Computed values

With r2SCAN+rVV10, we obtain for ordered Cs₁.₅Na₁.₅Bi [P3m1] a V/N of 44 Å^3/atom. Calculations on CeN₂Pa [R-3m] with r²SCAN yield a mean net atomic charge of Ce from Bader analysis of 1.43 e, a mean net atomic charge of Pa from Bader analysis of 2.13 e and a mean net atomic charge of N from Bader analysis of -1.78 e. With r²SCAN, we obtain for IrLa₂Sn₈ [P4/mmm] a resistivity–mean free path product along the worst axis of 38.6 ×10⁻¹⁶ Ω m². With r2SCAN+U, we obtain for F₆Na₂RbTi [Pnnm] an n-type DOS effective mass of 14 m_e, a conduction band effective density of states N_c at 300 K of 1.3e+21 cm⁻³, a ΔE to next CB (same spin) of 0.00 eV, an exchange splitting between the conduction band minima of the two spin channels of 0.45 eV, a density of states effective mass of holes of 24 m_e and a N_v at 300 K of 3e+21 cm⁻³. With r²SCAN, we obtain for Ag₂RhSr₅ [C2/c] a density of states at the Fermi level of 0.59 per eV per atom. With r²SCAN, we obtain for Au₂Pd₃Sn₂ [C2/m] a formation energy per atom of -0.3 eV atom⁻¹. Calculations on LiMn₂O₆Sb [R3] with r2SCAN+U yield a calculated bandgap energy of 1.0 eV. With r²SCAN, we obtain for CoCuHfIn [F-43m] a 450 nm reflectance of 45 %, a 550 nm reflectance of 41 %, a 633 nm reflectance of 47 % and a 650 nm reflectance of 48 %.